Computed values

amorphous InGaZnO4, In atom (bonded to 5 O and 1 H; to 6 O without the defect; 2.34 Å from the defect) at an O vacancy holding one H (charge +1; as H on metal; the missing O was bonded to 3 In and 1 Zn; nearest metals Zn at 1.8 Å, In at 2.2 Å, In at 2.3 Å, In at 2.5 Å and Zn at 3.0 Å) / r2SCAN (remark: not checked against measurements; a learned potential made the glass; without the cell's charged background, about 0.2 eV higher per unit of positive charge; with the core hole its sign may differ) / In 1s binding energy shift in the initial-state approximation, relative to the In mean in the pristine film: 0.45 eV / In 1s binding energy shift without final-state effects, relative to the same atom in the absence of the defect: 0.49 eV
In-Ga-Zn oxide (amorphous, 2:1:1 metal atomic ratio), In atom (bonded to 5 O; 3.90 Å from the defect) at an O vacancy holding two H (charge 0; as two H on metals; the missing O was bonded to 1 In, 1 Ga and 2 Zn; nearest metals In at 1.9 Å, Ga at 2.0 Å, Zn at 2.1 Å, Zn at 2.2 Å and Zn at 3.6 Å) / r2SCAN (remark: not checked against measurements; a learned potential made the glass; with the core hole its sign may differ) / In 1s binding energy shift in the initial-state approximation, relative to the In mean in the pristine film: 0.14 eV / In 1s binding energy shift without final-state effects, relative to the same atom in the absence of the defect: 0.04 eV
amorphous indium-gallium oxide (2:1 In:Ga), In atom (bonded to 4 O; 3.40 Å from the defect) at an O vacancy holding two H (charge 0; as two H on metals; the missing O was bonded to 3 In and 1 Ga; nearest metals Ga at 1.9 Å, In at 2.2 Å, In at 2.3 Å, In at 2.5 Å and In at 3.4 Å) / r2SCAN (remark: not checked against measurements; a learned potential made the glass; with the core hole its sign may differ) / In 1s binding energy shift in the initial-state approximation, relative to the In mean in the pristine film: 0.27 eV / In 1s binding energy shift without final-state effects, relative to the same atom in the absence of the defect: -0.03 eV
In-Ga-Zn oxide (amorphous, 3:1:1 metal atomic ratio), In atom (bonded to 6 O; 2.09 Å from the defect) at an O vacancy holding one H (charge +1; as H on metal; the missing O was bonded to 3 In; nearest metals In at 2.1 Å, In at 2.1 Å, In at 2.1 Å, Ga at 3.5 Å and In at 3.8 Å) / r2SCAN (remark: not checked against measurements; a learned potential made the glass; without the cell's charged background, about 0.2 eV higher per unit of positive charge; with the core hole its sign may differ) / In 1s binding energy shift in the initial-state approximation, relative to the In mean in the pristine film: 0.39 eV / In 1s binding energy shift without final-state effects, relative to the same atom in the absence of the defect: 0.30 eV
amorphous In-Ga-Zn oxide (In:Ga:Zn = 2:2:1), In atom (bonded to 6 O; 3.72 Å from the defect) at interstitial H (charge -1; as H on metal; nearest metals Ga at 1.8 Å, In at 1.9 Å, Ga at 2.8 Å, In at 3.1 Å and In at 3.3 Å) / r2SCAN (remark: not checked against measurements; a learned potential made the glass; usually not the lowest form at this charge; without the cell's charged background, about 0.2 eV higher per unit of positive charge; with the core hole its sign may differ) / In 1s binding energy shift in the initial-state approximation, relative to the In mean in the pristine film: -0.49 eV / In 1s binding energy shift without final-state effects, relative to the same atom in the absence of the defect: -0.11 eV
amorphous indium-zinc oxide (2:1 In:Zn), In atom (bonded to 4 O; 3.27 Å from the defect) at an O vacancy (charge +2; the missing O was bonded to 3 In; nearest metals In at 2.2 Å, In at 2.4 Å, In at 2.6 Å, In at 3.2 Å and Zn at 3.3 Å) / r2SCAN (remark: not checked against measurements; a learned potential made the glass; without the cell's charged background, about 0.2 eV higher per unit of positive charge; with the core hole its sign may differ) / In 1s binding energy shift in the initial-state approximation, relative to the In mean in the pristine film: 0.53 eV / In 1s binding energy shift without final-state effects, relative to the same atom in the absence of the defect: 0.14 eV
In-Ga-Zn oxide (amorphous, 3:1:2 metal atomic ratio), In atom (bonded to 6 O; 3.72 Å from the defect) at interstitial H (charge +1; as a hydroxyl; nearest metals Ga at 2.4 Å, In at 2.6 Å, In at 2.6 Å, Zn at 2.7 Å and In at 2.8 Å) / r2SCAN (remark: not checked against measurements; a learned potential made the glass; without the cell's charged background, about 0.2 eV higher per unit of positive charge; with the core hole its sign may differ) / In 1s binding energy shift in the initial-state approximation, relative to the In mean in the pristine film: 0.16 eV / In 1s binding energy shift without final-state effects, relative to the same atom in the absence of the defect: 0.04 eV
amorphous In-Ga-Zn oxide (In:Ga:Zn = 5:1:6), In atom (bonded to 5 O; 3.85 Å from the defect) at an O vacancy holding one H (charge +1; as H on metal; the missing O was bonded to 1 In, 1 Ga and 1 Zn; nearest metals Ga at 1.8 Å, Zn at 2.0 Å, In at 2.5 Å, Zn at 3.3 Å and In at 3.8 Å) / r2SCAN (remark: not checked against measurements; a learned potential made the glass; without the cell's charged background, about 0.2 eV higher per unit of positive charge; with the core hole its sign may differ) / In 1s binding energy shift in the initial-state approximation, relative to the In mean in the pristine film: 0.27 eV / In 1s binding energy shift without final-state effects, relative to the same atom in the absence of the defect: 0.01 eV
amorphous indium-zinc oxide (5:1 In:Zn), In atom (neighbours O at 2.00, 2.06, 2.10, 2.18 and 2.33 Å; nearest metal In at 3.24 Å; 2.87 Å from the defect) at interstitial H (charge +1; as a hydroxyl; nearest metals In at 2.5 Å, In at 2.6 Å, In at 2.7 Å, In at 2.9 Å and In at 3.0 Å) / r2SCAN (remark: not checked against measurements; a learned potential made the glass; without the cell's charged background, about 0.2 eV higher per unit of positive charge; with the core hole its sign may differ) / In 1s binding energy shift in the initial-state approximation, relative to the In mean in the pristine film: 0.15 eV / In 1s binding energy shift without final-state effects, relative to the same atom in the absence of the defect: 0.36 eV
In-Ga-Zn oxide (amorphous, 1:1:2 metal atomic ratio), In atom (bonded to 4 O; 3.81 Å from the defect) at an O vacancy (charge 0; the missing O was bonded to 2 Ga and 1 Zn; nearest metals Ga at 1.6 Å, Ga at 1.6 Å, Zn at 2.4 Å, Zn at 3.2 Å and Zn at 3.6 Å) / r2SCAN (remark: not checked against measurements; a learned potential made the glass; with the core hole its sign may differ) / In 1s binding energy shift in the initial-state approximation, relative to the In mean in the pristine film: -0.04 eV / In 1s binding energy shift without final-state effects, relative to the same atom in the absence of the defect: -0.11 eV
amorphous In-Ga-Zn oxide (In:Ga:Zn = 10:1:1), In atom (bonded to 5 O; to 6 O without the defect; 2.33 Å from the defect) at an O vacancy (charge 0; the missing O was bonded to 3 In; nearest metals In at 2.0 Å, In at 2.1 Å, In at 2.3 Å, In at 2.9 Å and Zn at 3.2 Å) / r2SCAN (remark: not checked against measurements; a learned potential made the glass; it may ionize in a larger cell; with the core hole its sign may differ) / In 1s binding energy shift in the initial-state approximation, relative to the In mean in the pristine film: 0.31 eV / In 1s binding energy shift without final-state effects, relative to the same atom in the absence of the defect: 0.49 eV
amorphous In2O3, In atom (bonded to 4 O; to 5 O without the defect; 2.33 Å from the defect) at an O vacancy (charge 0; the missing O was bonded to 3 In; nearest metals In at 1.7 Å, In at 2.1 Å, In at 2.3 Å, In at 3.3 Å and In at 4.0 Å) / r2SCAN (remark: not checked against measurements; a learned potential made the glass; the structure isn't a minimum in HSE06; it may ionize in a larger cell; with the core hole its sign may differ) / In 1s binding energy shift in the initial-state approximation, relative to the In mean in the pristine film: 0.28 eV / In 1s binding energy shift without final-state effects, relative to the same atom in the absence of the defect: 0.54 eV